## cubic PdNb6Ta (space group Pm-3)
r2SCAN results
plasma frequency: 3.37 eV
rms Fermi velocity: 2.24 ×10⁵ m/s
resistivity times mean free path: 11.1 ×10⁻¹⁶ Ω m²

## rhombohedral TaTiC2 (space group R-3m)
r2SCAN results
plasma frequency: 6.28 eV
rms Fermi velocity: 7.53 ×10⁵ m/s
resistivity times mean free path: 9.71 ×10⁻¹⁶ Ω m²
lowest plasma frequency: 6.19 eV
highest plasma frequency: 6.46 eV
resistivity times mean free path along best axis: 9.26 ×10⁻¹⁶ Ω m²

## orthorhombic Ga9Rh3Y2 (space group Cmcm)
r2SCAN results
plasma frequency: 3.32 eV
rms Fermi velocity: 5.05 ×10⁵ m/s
resistivity times mean free path: 24.2 ×10⁻¹⁶ Ω m²
lowest plasma frequency: 2.55 eV
highest plasma frequency: 3.69 eV
resistivity times mean free path along best axis: 20.0 ×10⁻¹⁶ Ω m²

## monoclinic Zn2Mg3Sr (space group C2/m)
r2SCAN results
plasma frequency: 4.80 eV
rms Fermi velocity: 6.19 ×10⁵ m/s
resistivity times mean free path: 14.5 ×10⁻¹⁶ Ω m²
lowest plasma frequency: 3.93 eV
highest plasma frequency: 5.45 eV
resistivity times mean free path along best axis: 11.8 ×10⁻¹⁶ Ω m²

## tetragonal SnPd9Zr2 (space group P4/mmm)
r2SCAN results
plasma frequency: 2.19 eV
rms Fermi velocity: 4.00 ×10⁵ m/s
resistivity times mean free path: 46.3 ×10⁻¹⁶ Ω m²
lowest plasma frequency: 1.27 eV
highest plasma frequency: 2.52 eV
resistivity times mean free path along best axis: 35.8 ×10⁻¹⁶ Ω m²

## BaNiAuSn2 (space group P4/nmm)
r2SCAN results
plasma frequency: 4.71 eV
rms Fermi velocity: 6.26 ×10⁵ m/s
resistivity times mean free path: 14.5 ×10⁻¹⁶ Ω m²
lowest plasma frequency: 4.27 eV
highest plasma frequency: 4.92 eV
resistivity times mean free path along best axis: 12.9 ×10⁻¹⁶ Ω m²

## cubic Laves phase ytterbium dialuminide
r2SCAN results
plasma frequency: 4.45 eV
rms Fermi velocity: 4.41 ×10⁵ m/s
resistivity times mean free path: 11.4 ×10⁻¹⁶ Ω m²

## monoclinic AlMo6Ti2 (space group C2/m)
r2SCAN results
plasma frequency: 3.04 eV
rms Fermi velocity: 2.96 ×10⁵ m/s
resistivity times mean free path: 16.8 ×10⁻¹⁶ Ω m²
lowest plasma frequency: 2.84 eV
highest plasma frequency: 3.23 eV
resistivity times mean free path along best axis: 14.9 ×10⁻¹⁶ Ω m²

## tetragonal BiMg2Sc (space group P4/mmm)
r2SCAN results
plasma frequency: 5.24 eV
rms Fermi velocity: 5.89 ×10⁵ m/s
resistivity times mean free path: 11.5 ×10⁻¹⁶ Ω m²
lowest plasma frequency: 5.01 eV
highest plasma frequency: 5.36 eV
resistivity times mean free path along best axis: 11.2 ×10⁻¹⁶ Ω m²

## La6Bi3As2Se (space group C2/m)
r2SCAN+rVV10 results
plasma frequency: 2.56 eV
rms Fermi velocity: 5.84 ×10⁵ m/s
resistivity times mean free path: 44.9 ×10⁻¹⁶ Ω m²
lowest plasma frequency: 2.24 eV
highest plasma frequency: 2.80 eV
resistivity times mean free path along best axis: 38.5 ×10⁻¹⁶ Ω m²

## tetragonal BiAg2Mg (space group P4/mmm)
r2SCAN results
plasma frequency: 5.30 eV
rms Fermi velocity: 10.7 ×10⁵ m/s
resistivity times mean free path: 19.4 ×10⁻¹⁶ Ω m²
lowest plasma frequency: 4.06 eV
highest plasma frequency: 5.82 eV
resistivity times mean free path along best axis: 16.5 ×10⁻¹⁶ Ω m²

## Ca2Pd7Si4 (space group Pmn21)
r2SCAN results
plasma frequency: 2.98 eV
rms Fermi velocity: 4.15 ×10⁵ m/s
resistivity times mean free path: 24.0 ×10⁻¹⁶ Ω m²
lowest plasma frequency: 2.23 eV
highest plasma frequency: 3.77 eV
resistivity times mean free path along best axis: 14.5 ×10⁻¹⁶ Ω m²